Relaxed structures from a DFT study of these cases:
- O on N's site with added H near the interface of Si3N4 on the polar faces of GaN
- O on N's site near the interface of Si3N4 on the polar faces of GaN

They can include metastable forms and reference structures, such as a clean host or a free molecule. Learned potentials proposed many of the starting structures, and made any amorphous part.

A periodic cell (Ga75H22N145OSi50, charge +1, net moment 1 μB), relaxed in r2SCAN:
293
Lattice="11.4786 0 0 -0.4415 11.4701 0 -0.2932 -0.2245 23.9293" pbc="T T T"
H 7.242 10.338 0.017
N 10.163 1.244 0.44
N 0.026 6.639 0.52
N 9.193 4.411 0.678
N 6.147 4.985 0.742
N 1.687 0.454 0.83
N 6.996 1.983 0.799
N 3.839 2.729 0.834
N 0.77 3.58 0.832
N 2.174 8.892 0.792
N 10.54 9.648 0.768
N 4.307 11.109 0.78
N 3.063 5.799 0.923
N 8.307 7.366 0.918
N 5.277 8.114 0.86
N 7.422 10.425 1.007
Ga 8.744 2.51 1.24
Ga 4.793 6.287 1.334
Ga 1.767 7.072 1.299
Ga 10.139 7.852 1.328
Ga 9.239 10.99 1.301
Ga 6.531 0.292 1.438
Ga 3.373 0.917 1.445
Ga 0.403 1.695 1.351
Ga 5.69 3.185 1.397
Ga 10.957 4.886 1.408
Ga 7.858 5.566 1.443
Ga 0.838 10.205 1.362
Ga 2.583 4.089 1.461
Ga 7.014 8.635 1.536
Ga 3.917 9.357 1.47
N 0.36 1.762 3.33
N 8.798 2.516 3.265
N 10.978 4.842 3.334
N 4.881 6.353 3.313
N 1.659 7.152 3.274
N 10.105 7.86 3.297
N 0.807 10.151 3.341
N 9.225 10.952 3.286
N 6.535 0.213 3.396
N 3.47 0.964 3.4
N 5.648 3.273 3.366
N 2.582 4.05 3.426
N 7.889 5.555 3.368
N 3.912 9.375 3.41
N 7.015 8.634 3.458
Ga 3.05 5.911 3.784
Ga 1.676 0.469 3.98
Ga 10.095 1.25 3.98
Ga 7.014 2.014 3.952
Ga 3.895 2.752 4.034
Ga 0.813 3.523 4.004
Ga 9.224 4.273 3.975
Ga 6.116 5.037 3.988
Ga -0.047 6.614 3.988
Ga 8.362 7.337 3.993
Ga 5.247 8.106 3.958
Ga 2.104 8.892 3.996
Ga 10.53 9.659 3.959
Ga 7.466 10.455 3.987
Ga 4.347 11.181 4.037
N 3.168 6.325 5.702
N 10.062 1.204 5.945
N 7.003 1.999 5.928
N 9.223 4.277 5.93
N 6.112 5.043 5.94
N -0.049 6.579 5.944
N 8.339 7.338 5.942
N 2.11 8.961 5.949
N 10.517 9.642 5.926
N 7.448 10.424 5.943
N 1.674 0.467 5.959
N 3.918 2.656 5.983
N 0.752 3.445 5.957
H 2.907 5.342 6.02
O 5.296 8.156 5.966
N 4.368 11.132 5.982
Ga 6.565 0.222 6.602
Ga 3.447 0.904 6.63
Ga 0.329 1.688 6.637
Ga 8.76 2.494 6.585
Ga 5.658 3.235 6.601
Ga 10.995 4.78 6.6
Ga 7.896 5.54 6.56
Ga 4.844 6.307 6.601
Ga 1.682 7.192 6.58
Ga 10.113 7.868 6.593
Ga 7.105 8.664 6.592
Ga 3.842 9.421 6.621
Ga 0.775 10.184 6.627
Ga 9.211 10.907 6.609
Ga 2.503 3.748 6.742
N 8.755 2.481 8.537
N 5.656 3.22 8.548
N 10.993 4.767 8.549
N 7.872 5.549 8.492
N 4.784 6.275 8.513
N 1.719 7.067 8.509
N 10.107 7.884 8.539
N 6.988 8.609 8.504
N 3.896 9.326 8.53
N 6.544 0.18 8.558
N 3.443 0.925 8.583
N 0.372 1.694 8.608
N 0.81 10.128 8.593
N 9.205 10.885 8.566
N 2.554 3.925 8.666
Ga 9.201 4.284 9.133
Ga -0.055 6.577 9.138
Ga 8.336 7.331 9.123
Ga 5.231 8.062 9.148
Ga 10.071 1.202 9.21
Ga 6.993 1.967 9.196
Ga 6.127 4.994 9.163
Ga 2.996 5.754 9.178
Ga 2.126 8.836 9.228
Ga 7.438 10.387 9.199
Ga 4.322 11.117 9.191
Ga 1.698 0.419 9.305
Ga 3.912 2.692 9.273
Ga 0.793 3.468 9.304
Ga 10.539 9.661 9.292
N 8.341 7.36 11.029
N 10.054 1.22 11.143
N 9.191 4.326 11.052
N 6.135 4.966 11.105
N 3.002 5.775 11.125
N -0.059 6.615 11.053
N 5.242 8.024 11.068
N 4.276 11.066 11.117
N 6.992 1.944 11.157
N 3.905 2.719 11.209
N 2.146 8.81 11.174
N 7.424 10.375 11.156
N 1.712 0.405 11.277
N 0.808 3.498 11.283
N 10.549 9.723 11.315
Ga 6.474 0.14 11.723
Ga 8.772 2.549 11.706
Ga 10.95 4.854 11.671
Ga 7.865 5.607 11.721
Ga 4.788 6.229 11.707
Ga 10.091 7.878 11.732
Ga 6.996 8.568 11.705
Ga 5.673 3.197 11.798
Ga 1.676 7.026 11.816
Ga 3.93 9.259 11.761
Ga 3.483 0.929 11.895
Ga 0.338 1.677 11.884
Ga 2.601 4.026 11.931
Ga 9.121 10.979 11.885
Ga 0.925 10.079 12.019
H 0.184 1.459 13.414
H 3.729 1.069 13.467
N 6.105 -0.014 13.552
N 8.946 2.938 13.553
N 10.788 5.19 13.592
N 8.078 5.762 13.632
N 5.012 6.087 13.597
N 9.996 7.806 13.625
N 6.983 8.267 13.588
N 1.403 7.109 13.734
N 4.06 8.665 13.739
N 2.954 4.263 13.798
N 9.03 -0.028 13.931
N 5.586 3.119 13.875
H -0.019 4.523 14.009
N 1.565 9.795 13.954
H 6.556 3.37 14.102
Si 9.146 4.56 14.089
Si 8.401 7.407 14.15
H 4.264 9.601 14.125
Si 5.497 7.593 14.195
Si -0.218 6.825 14.266
Si 4.558 4.635 14.359
H 0.45 2.641 14.455
Si 2.383 8.317 14.481
H 9.33 10.948 14.486
Si 5.612 1.314 14.591
Si 6.965 11.155 14.62
Si 8.842 1.698 14.713
N 0.553 3.387 15.147
Si 0.898 10.584 15.249
N 7.266 1.354 15.284
Si 2.176 3.892 15.267
N 1.527 0.791 15.501
N 10.673 10.631 15.673
N 3.371 2.725 15.846
N 9.202 4.312 15.754
N 4.662 0.444 15.906
N 10.102 1.822 15.908
N 5.696 7.632 15.903
N 8.47 7.846 15.853
N 6.591 10.155 15.926
N -0.384 6.78 16.013
N 4.713 4.821 16.086
Si 10.617 3.446 16.174
N 2.807 8.027 16.166
Si -0.097 0.791 16.279
Si 3.024 1.163 16.278
H 9.044 5.101 16.368
N 1.956 5.243 16.393
Si 7.04 8.571 16.443
Si 9.808 7.574 16.896
Si 4.377 7.913 16.899
N 1.292 10.013 16.89
Si 5.275 10.848 16.92
Si 4.542 3.329 16.981
H 6.431 2.052 17.067
Si 3.45 5.381 17.2
Si 0.505 5.741 17.151
Si -0.36 10.183 17.295
N 4.251 9.562 17.528
N 11.079 4.198 17.611
Si 2.514 9.155 17.601
N 5.7 2.348 17.719
H 6.813 6.032 17.834
N 2.594 1.338 17.926
N 10.304 8.904 17.938
N -0.139 0.302 18.001
N 9.4 6.423 18.085
N 4.066 6.685 18.1
N 6.858 0.105 18.171
N 3.499 3.99 18.196
N 7.089 8.753 18.154
H 2.044 0.599 18.337
H 8.755 2.126 18.635
N 0.61 6.737 18.585
Si 7.929 5.979 18.791
Si 2.671 2.719 18.932
Si 7.376 10.347 18.88
Si 10.067 3.874 19.049
Si 5.92 1.259 19.148
N 9.648 2.193 19.117
N 8.36 4.412 19.329
N 2.112 8.841 19.336
Si 10.367 0.673 19.414
Si 10.57 6.502 19.369
N 8.983 10.66 19.503
Si 10.114 9.286 19.641
Si 6.504 8.113 19.718
Si 4.28 6.266 19.823
Si 1.61 7.259 19.937
N 4.98 -0.077 19.952
N 1.298 3.018 19.96
N 3.811 2.292 20.12
N 10.932 4.968 20.075
N 5.435 4.891 20.165
N 7.5 6.848 20.245
N 2.569 5.85 20.27
N 9.901 7.761 20.316
N 4.896 7.913 20.274
N 6.643 9.742 20.318
N 6.402 2.458 20.366
Si 7.122 4.02 20.426
N 2.145 0.311 20.51
Si 1.13 4.646 20.605
N -0.025 9.88 20.597
Si 1.72 10.056 20.582
Si 4.899 3.357 20.747
Si 3.778 0.733 20.793
Si 4.784 9.726 20.803
N 10.992 0.929 21.133
Si 1.133 1.591 21.051
H -0.385 10.693 21.112
Si 8.694 7.364 21.464
H 0.169 8.23 21.514
N 0.708 7.364 21.556
N 3.141 9.87 21.681
Si 7.266 10.085 21.914
N 8.37 0.278 22.146
N 7.373 4.287 22.164
N 0.782 4.83 22.318
N 8.207 8.735 22.325
N 4.521 3.635 22.408
N 9.546 6.019 22.353
N 5.535 10.14 22.409
H 7.564 0.825 22.47
N 4.081 0.939 22.471
Si 9.809 1.257 22.488
N 1.679 2.3 22.534
N 10.129 3.032 22.516
H 5.507 6.119 22.552
Si -0.167 6.235 22.627
Si 8.976 4.392 22.825
Si 5.801 4.717 22.918
Si 3.43 2.407 23.037
Si 0.386 3.353 23.035
Si 4.056 10.829 22.953
H 1.951 8.696 23.699
H 10.169 9.405 23.676
H 7.96 7.299 23.835
H 5.034 7.989 23.772

A periodic cell (Ga75H22N145OSi50), relaxed in r2SCAN:
293
Lattice="11.4786 0 0 -0.4415 11.4701 0 -0.2932 -0.2245 23.9293" pbc="T T T"
H 7.33 10.312 0.018
N 10.181 1.22 0.442
N 0.049 6.616 0.522
N 9.202 4.39 0.68
N 1.707 0.419 0.839
N 7.017 1.95 0.787
N 3.862 2.694 0.829
N 0.78 3.557 0.828
N 6.162 4.962 0.759
N 3.101 5.741 0.818
N 2.205 8.839 0.813
N 10.577 9.629 0.793
N 4.329 11.091 0.762
N 8.352 7.339 0.925
N 5.321 8.05 0.861
N 7.459 10.401 1.014
Ga 8.759 2.486 1.25
Ga 1.816 6.989 1.298
Ga 9.274 10.966 1.335
Ga 6.554 0.26 1.44
Ga 0.423 1.669 1.354
Ga 5.714 3.152 1.399
Ga 2.605 4.063 1.446
Ga 10.969 4.863 1.412
Ga 4.782 6.238 1.393
Ga 10.177 7.834 1.354
Ga 3.979 9.324 1.428
Ga 0.882 10.17 1.391
Ga 3.394 0.887 1.453
Ga 7.873 5.548 1.457
Ga 7.051 8.605 1.532
N 0.367 1.732 3.324
N 8.811 2.493 3.269
N 10.982 4.823 3.332
N 1.715 7.022 3.263
N 10.155 7.853 3.316
N 4.002 9.345 3.339
N 9.267 10.925 3.314
N 6.559 0.179 3.396
N 3.495 0.927 3.397
N 5.676 3.242 3.359
N 2.587 3.963 3.385
N 7.903 5.545 3.378
N 4.839 6.291 3.374
N 7.068 8.603 3.443
N 0.881 10.103 3.386
Ga 2.197 8.798 3.87
Ga 1.699 0.462 4.01
Ga 10.111 1.234 3.999
Ga 7.029 1.976 3.962
Ga 3.924 2.71 4.021
Ga 0.816 3.498 3.993
Ga 9.232 4.254 3.98
Ga 6.135 5.005 4.011
Ga 3.042 5.752 3.959
Ga -0.014 6.591 3.996
Ga 8.409 7.324 4.016
Ga 5.311 8.059 3.974
Ga 10.591 9.646 4.016
Ga 7.492 10.423 4
Ga 4.364 11.132 4.049
H 3.551 7.715 5.355
N 2.762 8.285 5.623
N 7.01 1.949 5.932
N 0.802 3.552 5.948
N 9.233 4.268 5.932
N 3.084 5.673 5.939
N -0.02 6.601 5.95
O 5.482 7.873 5.886
N 1.639 0.612 5.952
N 10.076 1.232 5.961
N 3.931 2.735 5.969
N 6.174 4.981 5.95
N 8.428 7.339 5.957
N 10.605 9.688 5.975
N 7.461 10.395 5.952
N 4.314 11.171 5.985
Ga 6.532 0.167 6.601
Ga 3.417 1.005 6.62
Ga 0.336 1.798 6.64
Ga 8.75 2.49 6.591
Ga 5.694 3.209 6.593
Ga 2.584 3.96 6.61
Ga 10.983 4.814 6.591
Ga 7.922 5.554 6.559
Ga 4.831 6.183 6.598
Ga 1.767 6.964 6.593
Ga 10.177 7.915 6.619
Ga 7.097 8.608 6.574
Ga 9.235 10.917 6.622
Ga 3.256 9.717 6.743
Ga 0.889 10.288 6.75
N 8.741 2.51 8.543
N 5.657 3.246 8.546
N 10.982 4.818 8.544
N 7.876 5.577 8.495
N 4.785 6.3 8.52
N 1.708 7.116 8.522
N 6.975 8.629 8.496
N 6.515 0.199 8.563
N 3.416 0.99 8.592
N 0.36 1.766 8.618
N 2.566 4.028 8.569
N 10.098 7.931 8.567
N 3.837 9.379 8.57
N 9.175 10.928 8.58
N 0.725 10.223 8.754
Ga 9.198 4.311 9.13
Ga -0.066 6.626 9.145
Ga 8.325 7.363 9.121
Ga 5.195 8.111 9.094
Ga 10.065 1.241 9.211
Ga 6.978 1.982 9.191
Ga 3.889 2.764 9.231
Ga 6.129 5.026 9.155
Ga 3.004 5.818 9.194
Ga 7.412 10.407 9.185
Ga 4.287 11.16 9.193
Ga 0.817 3.541 9.258
Ga 2.068 8.902 9.258
Ga 10.485 9.711 9.348
Ga 1.677 0.497 9.351
N 8.331 7.388 11.034
N 5.226 8.062 11.047
N 10.045 1.251 11.15
N 9.185 4.351 11.054
N 6.131 5 11.101
N 2.994 5.817 11.137
N -0.071 6.652 11.063
N 4.253 11.11 11.129
N 6.978 1.968 11.158
N 3.888 2.774 11.186
N 2.119 8.844 11.208
N 7.41 10.4 11.152
N 1.709 0.468 11.341
N 0.813 3.546 11.253
N 10.516 9.76 11.375
Ga 6.462 0.16 11.715
Ga 8.757 2.575 11.702
Ga 10.945 4.885 11.659
Ga 7.859 5.634 11.716
Ga 4.787 6.269 11.695
Ga 10.074 7.908 11.748
Ga 6.977 8.594 11.696
Ga 3.914 9.289 11.748
Ga 5.663 3.235 11.781
Ga 1.662 7.061 11.827
Ga 3.491 0.989 11.889
Ga 0.322 1.739 11.887
Ga 2.591 4.07 11.927
Ga 9.096 11.014 11.898
Ga 0.904 10.122 12.034
H 0.137 1.556 13.419
N 6.09 -0.028 13.542
H 3.863 1.169 13.482
N 8.925 2.956 13.554
N 10.781 5.2 13.59
N 8.067 5.777 13.632
N 4.999 6.107 13.592
N 9.986 7.813 13.64
N 6.972 8.281 13.587
N 1.393 7.122 13.748
N 4.049 8.68 13.742
N 2.942 4.275 13.799
N 9.009 -0.005 13.939
N 5.574 3.146 13.855
H -0.028 4.532 14.004
N 1.562 9.813 13.969
H 6.544 3.385 14.093
Si 9.135 4.575 14.085
Si 8.388 7.418 14.15
H 4.256 9.618 14.12
Si 5.485 7.611 14.191
Si 4.551 4.65 14.348
Si -0.227 6.833 14.271
Si 5.546 1.312 14.543
H 0.433 2.661 14.45
Si 2.376 8.333 14.485
H 9.308 10.968 14.486
Si 6.941 11.174 14.62
Si 8.808 1.717 14.714
N 0.542 3.397 15.154
N 7.223 1.371 15.265
Si 2.167 3.899 15.266
Si 0.885 10.594 15.259
N 1.506 0.803 15.501
N 10.659 10.637 15.68
N 3.361 2.727 15.841
N 9.193 4.329 15.752
N 4.636 0.437 15.899
N 10.078 1.833 15.909
N 5.686 7.641 15.902
N 8.46 7.852 15.857
N 6.579 10.165 15.924
N -0.393 6.783 16.019
N 4.705 4.824 16.079
Si 10.602 3.456 16.173
N 2.797 8.036 16.172
Si -0.119 0.801 16.278
Si 3.008 1.166 16.277
H 9.038 5.118 16.365
N 1.949 5.247 16.397
Si 7.03 8.58 16.439
Si 9.799 7.58 16.898
Si 4.369 7.918 16.901
N 1.283 10.027 16.901
Si 5.261 10.854 16.914
H 6.41 2.039 17.042
Si 4.536 3.329 16.971
Si 3.447 5.383 17.198
Si 0.497 5.744 17.152
Si -0.371 10.194 17.301
N 4.244 9.566 17.533
N 11.068 4.201 17.613
Si 2.506 9.161 17.602
N 5.692 2.344 17.706
H 6.809 6.035 17.834
N 2.584 1.342 17.924
N 10.299 8.908 17.942
N -0.153 0.312 18.002
N 9.394 6.428 18.088
N 4.064 6.686 18.098
N 7.085 8.755 18.15
N 6.858 0.108 18.165
N 3.497 3.99 18.191
H 2.034 0.604 18.337
N 0.604 6.738 18.587
H 8.741 2.128 18.655
Si 7.925 5.979 18.791
Si 2.67 2.721 18.93
Si 7.374 10.349 18.875
Si 5.919 1.262 19.139
N 9.64 2.195 19.128
Si 10.061 3.875 19.051
N 8.356 4.414 19.329
N 2.108 8.837 19.335
Si 10.361 0.675 19.421
Si 10.565 6.502 19.37
N 8.979 10.661 19.506
Si 10.111 9.286 19.646
Si 6.504 8.113 19.715
Si 4.279 6.264 19.82
N 4.98 -0.077 19.94
Si 1.607 7.255 19.938
N 1.295 3.015 19.958
N 3.809 2.293 20.117
N 10.928 4.967 20.074
N 5.432 4.89 20.162
N 7.499 6.848 20.245
N 2.567 5.846 20.266
N 9.9 7.76 20.319
N 4.897 7.911 20.269
N 6.644 9.742 20.312
N 6.401 2.46 20.357
Si 7.12 4.021 20.43
N 2.145 0.306 20.502
Si 1.126 4.641 20.605
N -0.025 9.877 20.599
Si 1.721 10.052 20.581
Si 4.899 3.356 20.748
Si 3.779 0.731 20.783
Si 4.784 9.724 20.796
Si 1.135 1.586 21.049
N 10.995 0.922 21.134
H -0.383 10.693 21.113
Si 8.694 7.359 21.468
H 0.168 8.221 21.518
N 0.708 7.356 21.557
N 3.143 9.866 21.672
Si 7.264 10.082 21.91
N 8.371 0.272 22.149
N 7.375 4.279 22.168
N 0.778 4.817 22.314
N 8.205 8.732 22.321
N 4.53 3.623 22.409
N 9.547 6.011 22.355
N 5.537 10.136 22.396
H 7.574 0.81 22.511
N 4.088 0.93 22.457
Si 9.813 1.243 22.499
N 1.686 2.288 22.532
N 10.132 3.019 22.516
H 5.514 6.102 22.562
Si -0.163 6.223 22.635
Si 8.98 4.379 22.831
Si 5.804 4.703 22.938
Si 4.064 10.824 22.945
Si 3.441 2.393 23.038
Si 0.391 3.339 23.036
H 1.949 8.638 23.718
H 10.222 9.397 23.701
H 8.014 7.258 23.842
H 5.083 7.859 23.771

A periodic cell (Ga75H22N145OSi50, charge +2), relaxed in r2SCAN:
293
Lattice="11.4786 0 0 -0.4415 11.4701 0 -0.2932 -0.2245 23.9293" pbc="T T T"
H 7.238 10.323 0.021
N 10.154 1.234 0.441
N 0.003 6.631 0.507
N 9.187 4.4 0.673
N 6.149 4.974 0.727
N 1.682 0.451 0.841
N 6.992 1.975 0.794
N 3.848 2.705 0.807
N 0.739 3.561 0.809
N 5.275 8.123 0.848
N 2.175 8.905 0.777
N 10.536 9.642 0.775
N 4.305 11.101 0.777
N 8.293 7.361 0.92
N 7.417 10.418 1.011
Ga 8.741 2.498 1.238
N 3.049 5.793 1.18
Ga 4.866 6.301 1.291
Ga 1.695 7.125 1.258
Ga 10.117 7.852 1.332
Ga 9.231 10.984 1.306
Ga 6.527 0.286 1.438
Ga 3.375 0.898 1.444
Ga 0.381 1.676 1.355
Ga 5.692 3.174 1.392
Ga 2.538 3.966 1.397
Ga 10.942 4.877 1.404
Ga 7.863 5.558 1.443
Ga 0.827 10.208 1.375
Ga 3.916 9.363 1.479
Ga 7.014 8.637 1.552
Ga 3.028 5.838 3.203
N 0.353 1.754 3.336
N 8.795 2.51 3.263
N 10.973 4.84 3.329
N 4.875 6.35 3.336
N 1.641 7.153 3.285
N 10.099 7.854 3.301
N 9.22 10.944 3.291
N 6.531 0.207 3.396
N 3.474 0.959 3.4
N 5.647 3.274 3.358
N 2.56 3.979 3.373
N 7.879 5.552 3.368
N 3.907 9.367 3.415
N 0.813 10.137 3.353
N 6.999 8.625 3.473
Ga 7.014 2.008 3.95
Ga 1.678 0.464 3.983
Ga 10.09 1.244 3.988
Ga 3.902 2.744 4.031
Ga 0.797 3.519 4.004
Ga 9.216 4.267 3.975
Ga 6.113 5.029 4.005
Ga -0.062 6.606 4.007
Ga 8.355 7.333 4.003
Ga 5.232 8.101 3.982
Ga 2.108 8.878 4.014
Ga 10.527 9.654 3.968
Ga 7.461 10.451 3.996
Ga 4.346 11.178 4.046
H 2.999 5.702 5.171
N 7.004 1.994 5.923
N 9.219 4.277 5.926
N 6.118 5.047 5.948
N 8.332 7.342 5.946
N 10.527 9.645 5.929
N 7.445 10.418 5.949
N 1.689 0.457 5.957
N 10.089 1.224 5.95
N 3.902 2.745 5.98
N 0.813 3.511 5.958
N -0.066 6.583 5.954
O 5.223 8.088 5.978
N 2.135 8.865 5.961
N 4.351 11.148 5.989
N 3.021 5.8 6.175
Ga 6.563 0.221 6.61
Ga 3.443 0.964 6.631
Ga 0.372 1.726 6.633
Ga 8.764 2.494 6.591
Ga 5.676 3.237 6.605
Ga 10.98 4.785 6.604
Ga 7.899 5.545 6.573
Ga 10.105 7.879 6.607
Ga 7.089 8.655 6.602
Ga 3.833 9.428 6.646
Ga 0.795 10.161 6.629
Ga 9.223 10.919 6.616
Ga 2.554 3.946 6.685
Ga 4.824 6.237 6.677
Ga 1.661 7.12 6.652
N 8.759 2.494 8.536
N 5.665 3.239 8.546
N 10.996 4.787 8.547
N 7.88 5.561 8.5
N 10.106 7.901 8.547
N 6.987 8.623 8.508
N 3.897 9.346 8.545
N 6.547 0.194 8.559
N 3.448 0.96 8.576
N 0.388 1.723 8.597
N 2.575 4.002 8.606
N 4.8 6.295 8.571
N 1.71 7.091 8.565
N 0.819 10.143 8.59
N 9.213 10.903 8.566
Ga 9.209 4.294 9.142
Ga 8.337 7.345 9.136
Ga 10.084 1.223 9.207
Ga 6.997 1.979 9.202
Ga 6.143 5.005 9.191
Ga 3.004 5.795 9.232
Ga -0.066 6.594 9.166
Ga 5.237 8.087 9.175
Ga 7.446 10.403 9.203
Ga 4.322 11.144 9.195
Ga 1.705 0.439 9.297
Ga 3.906 2.736 9.253
Ga 0.822 3.502 9.279
Ga 2.128 8.86 9.255
Ga 10.545 9.678 9.3
N 8.343 7.373 11.038
N 10.062 1.236 11.138
N 9.199 4.336 11.056
N 6.143 4.977 11.123
N -0.061 6.628 11.072
N 5.247 8.045 11.089
N 4.278 11.085 11.117
N 6.995 1.956 11.158
N 3.902 2.745 11.19
N 3.008 5.796 11.158
N 2.151 8.829 11.192
N 7.43 10.389 11.157
N 1.716 0.42 11.266
N 0.825 3.518 11.259
N 10.554 9.737 11.319
Ga 6.477 0.152 11.726
Ga 8.776 2.559 11.709
Ga 10.959 4.861 11.677
Ga 7.874 5.618 11.734
Ga 4.799 6.245 11.725
Ga 10.092 7.894 11.746
Ga 7.002 8.585 11.72
Ga 5.672 3.206 11.802
Ga 1.675 7.045 11.834
Ga 3.935 9.281 11.781
Ga 3.484 0.952 11.885
Ga 0.348 1.698 11.869
Ga 2.605 4.041 11.944
Ga 9.127 10.996 11.888
Ga 0.93 10.098 12.029
H 0.203 1.488 13.401
H 3.725 1.089 13.455
N 6.107 -0.013 13.552
N 8.948 2.941 13.556
N 10.794 5.19 13.597
N 8.085 5.768 13.641
N 5.019 6.091 13.61
N 10.001 7.813 13.636
N 6.988 8.273 13.599
N 1.406 7.114 13.746
N 2.959 4.264 13.806
N 4.064 8.673 13.751
N 9.034 -0.024 13.93
N 5.588 3.119 13.874
H -0.013 4.525 14.019
N 1.57 9.802 13.958
H 6.559 3.371 14.098
Si 9.151 4.562 14.095
H 4.267 9.606 14.145
Si 8.406 7.411 14.159
Si 5.501 7.598 14.205
Si -0.215 6.827 14.274
Si 4.563 4.637 14.366
H 0.452 2.643 14.458
Si 2.386 8.322 14.489
H 9.332 10.95 14.484
Si 5.616 1.315 14.593
Si 6.968 11.153 14.62
Si 8.844 1.7 14.716
N 0.555 3.387 15.153
N 7.268 1.353 15.287
Si 2.179 3.889 15.272
Si 0.897 10.585 15.252
N 1.524 0.792 15.503
N 10.672 10.628 15.677
N 9.205 4.312 15.759
N 4.663 0.441 15.905
N 10.102 1.821 15.912
N 3.374 2.722 15.85
N 5.699 7.63 15.912
N 8.474 7.845 15.861
N 6.593 10.153 15.926
N -0.381 6.776 16.019
N 4.719 4.816 16.094
Si 10.619 3.444 16.178
N 2.808 8.026 16.173
Si -0.098 0.788 16.282
Si 3.025 1.159 16.277
H 9.046 5.1 16.373
N 1.959 5.239 16.399
Si 7.044 8.57 16.446
Si 9.811 7.57 16.901
Si 4.38 7.911 16.905
N 1.293 10.014 16.894
Si 5.276 10.843 16.918
Si 4.545 3.322 16.984
H 6.432 2.044 17.066
Si 3.454 5.375 17.203
Si 0.507 5.736 17.153
Si -0.36 10.179 17.297
N 4.254 9.56 17.534
N 11.082 4.193 17.618
Si 2.516 9.155 17.601
N 5.703 2.34 17.721
H 6.811 6.025 17.832
N 2.597 1.33 17.926
N 10.31 8.898 17.945
N -0.14 0.297 18.005
N 9.401 6.418 18.089
N 4.067 6.68 18.104
N 6.865 0.097 18.171
N 3.503 3.984 18.203
N 7.091 8.746 18.157
H 2.041 0.592 18.331
H 8.763 2.12 18.619
N 0.61 6.728 18.592
Si 7.929 5.972 18.787
Si 2.668 2.712 18.927
Si 7.38 10.338 18.882
Si 5.929 1.246 19.143
N 9.645 2.186 19.124
Si 10.069 3.867 19.052
N 8.361 4.406 19.328
N 2.113 8.834 19.338
Si 10.363 0.664 19.411
Si 10.568 6.495 19.37
N 8.983 10.65 19.51
Si 10.116 9.278 19.645
Si 6.503 8.105 19.715
Si 4.281 6.261 19.82
Si 1.612 7.252 19.933
N 4.983 -0.088 19.95
N 1.292 3.009 19.957
N 3.794 2.288 20.13
N 10.932 4.962 20.084
N 5.436 4.886 20.171
N 7.496 6.839 20.245
N 2.571 5.843 20.278
N 9.9 7.753 20.322
N 4.897 7.904 20.277
N 6.642 9.733 20.32
N 6.395 2.45 20.365
Si 7.118 4.01 20.414
N 2.145 0.297 20.506
Si 1.134 4.639 20.599
N -0.025 9.866 20.61
Si 1.718 10.044 20.582
Si 4.893 3.35 20.736
Si 3.778 0.722 20.779
Si 4.783 9.712 20.799
Si 1.131 1.577 21.04
N 10.99 0.918 21.133
H -0.385 10.68 21.123
Si 8.686 7.355 21.46
H 0.173 8.225 21.519
N 0.707 7.355 21.561
N 3.138 9.853 21.685
Si 7.263 10.069 21.915
N 8.365 0.262 22.148
N 7.369 4.274 22.158
N 0.789 4.822 22.325
N 9.536 6.004 22.35
N 8.199 8.717 22.337
N 4.512 3.632 22.403
N 5.533 10.121 22.414
H 7.559 0.811 22.47
N 4.086 0.922 22.46
Si 9.803 1.241 22.476
N 1.673 2.286 22.529
N 10.117 3.019 22.507
H 5.495 6.112 22.557
Si -0.183 6.222 22.602
Si 8.969 4.38 22.816
Si 5.804 4.704 22.893
Si 4.054 10.813 22.944
Si 3.432 2.385 23.007
Si 0.367 3.335 23.009
H 1.953 8.734 23.685
H 10.17 9.402 23.681
H 7.946 7.311 23.837
H 5.049 8.027 23.763
